triclinic C2H4CuN8O2 in P-1, no. 2 was studied in HSE06, where its sizes of the largest moments within atomic spheres (Cu) equals 0.78 μB.
triclinic Yb2Te2S2O13 in P-1, no. 2 was studied in r2SCAN, where its sizes of spin moments (with spin-orbit coupling, Yb) equals 0.87 μB.
monoclinic OsPr3I3 in P2_1/m, no. 11 was studied in HSE06 (remark: 4f levels left out), where its calculated band gap equals 0.40 eV.
Ti5Te4 in I4/m was studied in r2SCAN, where its elastic constant (C11) equals 74.7 GPa, its elastic constant (C12) equals 48.4 GPa, its elastic constant (C13) equals 19.4 GPa, its elastic constant (C33) equals 55.6 GPa, its elastic constant (C44) equals 36.7 GPa and its elastic constant (C66) equals 41.2 GPa.
Within r2SCAN, orthorhombic CuLiRb2H4 in Fddd, no. 70 is found to have a mean Bader charge (Rb) of 0.79 e, a mean Bader charge (Li) of 0.85 e, a mean Bader charge (Cu) of 0.07 e and a mean Bader charge (H) of -0.62 e.
orthorhombic Fe2Ti4As3 in Amm2, no. 38 was studied in r2SCAN, where its elastic constant (C44) equals 85.3 GPa, its elastic constant (C55) equals 104 GPa and its elastic constant (C66) equals 103 GPa.
monoclinic Bi6RhNi in C2/m, no. 12 was studied in r²SCAN+rVV10, where its formation energy equals -0.07 eV/atom.
cubic Sn6Rh7Ca4 in Im-3m, no. 229 was studied in r2SCAN, where its shear modulus equals 53.8 GPa, its Young's modulus equals 137 GPa, its Poisson ratio equals 0.27, its density equals 7.87 g/cm³, its hydrostatic bulk modulus equals 101 GPa and its universal anisotropy index equals 0.09.
Within HSE06, tetragonal FeCdTeO6 in P4_2nm, no. 102 is found to have a sizes of the largest moments within atomic spheres (Fe) of 3.91 μB and a sizes of the largest moments within atomic spheres (O) of 0.21 μB.
Within r²SCAN shifted to the HSE06 gap, monoclinic Eu2K5Si4O13F in P2_1/m, no. 11 is found to have a refractive index at 589 nm (at 26° from c) of 1.57, a refractive index at 589 nm (at 24° from a) of 1.61 and a refractive index at 589 nm (along b) of 1.62.
Within r2SCAN, monoclinic RhRuY3 in P2_1/c, no. 14 is found to have an electrons per atom (filled shells, Y 4d) of 1.9, a band centre from the Fermi level (filled shells, Y 4d) of -2.05 eV, an electrons per atom (filled shells, Ru 4d) of 7.6, a band centre from the Fermi level (filled shells, Ru 4d) of -1.85 eV, an electrons per atom (filled shells, Rh 4d) of 8.5 and a band centre from the Fermi level (filled shells, Rh 4d) of -2.38 eV.
Within r2SCAN, orthorhombic Pt6Y5 in Cmmm, no. 65 is found to have a colour CIELAB (L*) of 75, a colour CIELAB (a*) of -4, a colour CIELAB (b*) of -2 and a colour CIELAB (C*) of 4.
Within r2SCAN, tetragonal ZnAu2Cu in I-4m2, no. 119 is found to have an absorption of a small sphere in water (400 to 700 nm) of 27 μm²/μm³ and an absorption of a small sphere in water (700 to 1350 nm) of 1.3 μm²/μm³.
Li2FeCr(PO4)2 in P21/m was studied in r²SCAN+U, where its nearest neighbours (P–O) equals 1.51 Å, its nearest neighbours (Li–O) equals 2.02 Å, its nearest neighbours (Fe–O) equals 2.07 Å and its nearest neighbours (Cr–O) equals 2.09 Å.
triclinic C16H12NiO12 in P-1, no. 2 was studied in r²SCAN+rVV10, where its magnetisation equals 0.064 T.
tetragonal PaRb3Se8 in I-42m, no. 121 was studied in r²SCAN+rVV10, where its energy above hull equals 0.0 meV/atom, its cohesive energy equals 3.68 eV/atom, its density equals 4.70 g/cm³ and its formation energy with spin-orbit coupling equals -1.102 eV/atom.
cubic NiSr4 in Pm-3m, no. 221 was studied in r2SCAN, where its volume equals 43.5 Å³/atom.
orthorhombic AlMnCr2 in Immm, no. 71 was studied in r2SCAN, where its mean interband ε2 from 800 to 2500 nm equals 26.
Within r2SCAN, tetragonal MnW4 in I4/m, no. 87 (remark: metallic, and in good metals electrons carry most of the heat) is found to have a bulk over shear modulus of 2.22, a longitudinal sound speed of 4.85 km/s, a transverse sound speed of 2.57 km/s, a mean sound speed of 2.87 km/s, a Debye temperature of 344 K and a minimum lattice thermal conductivity of 0.90 W/(m K).
Ca2RhZn3 in P63/mmc was studied in r2SCAN, where its electrons per atom (filled shells, Rh 4d) equals 8.9, its band centre from the Fermi level (filled shells, Rh 4d) equals -2.03 eV, its electrons per atom (filled shells, Zn 3d) equals 10 and its band centre from the Fermi level (filled shells, Zn 3d) equals -7.30 eV.
Within HSE06, monoclinic TiPtS4 in C2/m, no. 12 is found to have a calculated band gap of 1.13 eV.
Hf8Pd3Cu in P4/mmm was studied in r2SCAN, where its reflectance (450 nm) equals 54 %, its reflectance (550 nm) equals 53 %, its reflectance (633 nm) equals 59 % and its reflectance (650 nm) equals 58 %.
Within r²SCAN+U, monoclinic Mn6MgO12 in Cc, no. 9 is found to have a bulk modulus of 127 GPa.
Ti4Ga3 in P6/mmm was studied in r2SCAN, where its electrons per atom (filled shells, Ti 3d) equals 2.9, its band centre from the Fermi level (filled shells, Ti 3d) equals -1.27 eV, its electrons per atom (filled shells, Ga 4s) equals 1.0, its band centre from the Fermi level (filled shells, Ga 4s) equals -7.16 eV, its electrons per atom (filled shells, Ga 4p) equals 2.5 and its band centre from the Fermi level (filled shells, Ga 4p) equals -3.52 eV.